Simulation summary

gaseous Re(OMe) (name: methoxorhenium) was studied in r2SCAN-D4//ωB97X-D3(BJ) (remark: not checked against measurements), where its vertical ionization potential equals 6.99 eV, its IE_ad equals 6.94 eV, its EA_vert equals 0.69 eV, its adiabatic electron affinity (AEA) equals 0.92 eV and its negative-ion vertical detachment energy equals 1.11 eV.
Interstitial Cl in cubic Al2Lu (No. 227) was studied in r²SCAN, where its relaxation volume in a 192-site supercell equals 26.2 Å^3 and its d_min(defect–Al) equals 2.25 Å.
The reaction Ru(tmm)(CO)3 → Ru(tmm)(CO)2* + CO (Ru(tmm)(CO)3 = tricarbonyl(trimethylenemethane)ruthenium) at a full inhibitor layer of 2,2,6,6-tetramethyl-3,5-heptanedione (enol) (bound by Hthd + NH2* → C11H19O2* + NH3; 1.7 per nm²), less one molecule per cell, on a-Si3N4 with an areal density of 4.3 per nm² for NH2 and 4.3 per nm² for NH (1.16 nm² cell, gas at 10 Pa) was studied in transition-state theory on HSE06-D3(BJ)//r2SCAN+rVV10 (remark: not checked against measurements; its edge-sharing tetrahedra may be unusually reactive; one patch of a glass that a learned potential made; the reference layer relaxed to a lower form; the slab has a lower form; with estimated vibrations), where its Arrhenius parameter E_a for the rate constant from the adsorbed state at 250 °C equals 1.81 eV, its decadic logarithm of the rate coefficient in s⁻¹ for reaction out of the adsorbed state at 250 °C equals -4.0, its log10 of the backward rate constant (s⁻¹) at 250 °C equals 6.6, its Arrhenius activation energy for product desorption into the gas phase at 250 °C equals 0.18 eV, its log10 of the desorption rate constant of the gaseous product in s⁻¹ at 250 °C equals 12.5 and its log10 γ (γ = reaction probability per collision) at 250 °C equals -15.0.
Within r2SCAN with semicore states, a Zn atom (bonded to 4 O at 1.91 to 2.09 Å) in low-density amorphous structure of InGaZnO4 at 5.53 grams per cubic centimetre (defect-free, quenched sample 2) (remark: such values missed their lab check; a learned potential made the glass) is found to have a ⁶⁷Zn quadrupolar coupling constant C_Q of 24.4 MHz.
Within r2SCAN+rVV10, the reaction O-H* + MoO2Cl2 → O-MoO2Cl* + HCl at a full inhibitor layer of trimethoxy(propyl)silane (bound by Si(nPr)(OMe)3 + H* → SiC5H13O2* + CH4O; 2.0 per nm²) on amorphous TiO2 with 4.1 OH per 100 Å² of surface (1.46 nm² cell) (remark: not checked against measurements; one patch of a glass that a learned potential made) is found to have a reaction energy between isolated reactants and isolated products of -0.27 eV.
Within r2SCAN+rVV10, HfCl4 adsorbed on α-quartz SiO2(0001) with 9.7 geminal silanols per nm² (coverage 0.70 per nm², intact) is found to have a net QTAIM charge of the adsorbate of -0.05 e and an adsorbate-induced shift of the vacuum level of 0.77 eV.
The etch step (*Si)GeI3 + HCl(g) → *SiH + GeI3Cl(g) (HCl breaking the last Ge-Si back bond) on Si(111) covered by 1 ML H (one per top Si atom) (1.15 nm² cell) was studied in transition-state theory on RPBE//r2SCAN+rVV10 (remark: r2SCAN+rVV10 missed its lab check on barriers; a lower path may exist), where its log10 of the pseudo-first-order rate constant in s⁻¹ per free site, from the gas at 1 Torr and 25 °C equals -36.7, its log10 of the pseudo-first-order rate constant in s⁻¹ per free site, from the gas at 1 Torr and 250 °C equals -19.7 and its log10 of the pseudo-first-order rate constant in s⁻¹ per free site, from the gas at 1 Torr and 600 °C equals -10.4.
CCHCHCHC* → CCHCHCC* + H* on Ru(10-15) was studied in harmonic transition-state theory on r2SCAN+rVV10//rev-vdW-DF2 (remark: the same calculation in rev-vdW-DF2 missed its lab check on barriers), where its base-10 logarithm of the forward reaction rate constant in s⁻¹ at 200 °C equals 4.8, its base-10 logarithm of the forward reaction rate constant in s⁻¹ at 300 °C equals 6.3, its base-10 logarithm of the forward reaction rate constant in s⁻¹ at 400 °C equals 7.4 and its log10 of the reverse rate coefficient in s⁻¹ per surface site at 300 °C, for unit coverages of the reacting species equals 6.1.
The reaction C3H7O* → C3H6 + O* + H* at a full inhibitor layer of isopropanol (bound by iPrOH + OH* → C3H7O* + H2O; 5.0 per nm²) on amorphous HfO2 with 6.7 OH per 100 Å² of surface (1.19 nm² cell) was studied in r2SCAN+rVV10 (remark: one patch of a glass that a learned potential made), where its Bader charge of the reacting H atom at the transition state equals 0.41 e.
the Co + As system (two neutral atoms in free space) (lowest electronic state found, spin-unrestricted) was studied in scalar-relativistic MP2 (remark: less sure, as one determinant describes the pair poorly; unlike r2SCAN's), where its net number of unpaired electrons at 1 Å equals 0.00.
zinc blende AlN with Y on 16.7% of the cation sites (stress-free, one quasi-random Al40Y8N48 cell) was studied in HSE06 on r2SCAN+rVV10 geometries (remark: not checked against measurements), where its ΔE_VBM with respect to the wurtzite phase (aligned at anion sites) equals -0.38 eV and its conduction-band offset relative to the wurtzite phase, aligned at the anions equals -0.36 eV.
the gas-phase dissociative electron attachment e⁻ + MoCl2Br → MoCl2 + Br⁻ was studied in PBE0-D3(BJ)//ωB97X-D3(BJ) (remark: not checked against measurements), where its thermochemical onset at 0 K equals 0.09 eV.
Within LAK on r2SCAN geometries, an H atom (neighbours Ga at 1.61 Å (which has 4 O); nearest O at 2.60 and 2.75 Å) at an O vacancy holding one H (charge +1; as H on metal; the missing O was bonded to 3 Ga; nearest metals Ga at 1.9 Å, Ga at 2.4 Å, Ga at 2.6 Å, Ga at 3.0 Å and Zn at 3.3 Å) in amorphous Ga-Zn-O with Ga:Zn = 2:1 (remark: such values missed their lab check, which had only other elements; a learned potential made the glass; includes a lasting rearrangement of the glass) is found to have a ²H C_Q of 0.066 MHz and an EFG asymmetry parameter η of 0.13.
Tricarbonyl(trimethylenemethane)ruthenium adsorbed on a full inhibitor layer of trichloro(propyl)silane (bound by Si(nPr)Cl3 → SiC3H7Cl2* + Cl*; 1.7 per nm²) on pristine (100) surface of TiN (1.78 nm² cell, gas at 10 Pa) was studied in transition-state theory on r2SCAN+rVV10 (remark: not checked against measurements; with estimated vibrations), where its log10(equilibrium coverage) of the molecularly adsorbed species at 250 °C, as a fraction of sites and with reactions neglected equals -4.0.
3C-SiC:N (F-43m, [N] = 1.8×10²¹ cm⁻³, 3.7% of C sites) (periodic array of neutral dopants, at the undoped r2SCAN lattice) was studied in r²SCAN (remark: the same calculation in HSE06 missed its lab check), where its relative SOC correction to m_opt for the undoped host with rigid bands at the same electron concentration n equals 0.0 %.
Within CCSD(T)//ωB97X-D3(BJ), the gas-phase dissociation InEtCl → InCl + C2H5 (remark: not checked against measurements) is found to have a dissociation energy at 0 K of 0.41 eV.